{"compound": "AgBr4", "space_group": "C2/m", "method": "LAK", "remark": "doubtful: it includes the strain energy of another functional's geometry", "E_f [eV per atom]": -0.3}
{"compound": "MnCo2B4", "space_group": "Immm", "method": "PBEsol", "E_f [eV per atom]": -0.4}